DFT results

crystal, symmetry, functional, ΔH_f [eV/atom]
(C2H8N)2(Br2)Br2, C2/m, r2SCAN+D4, -0.3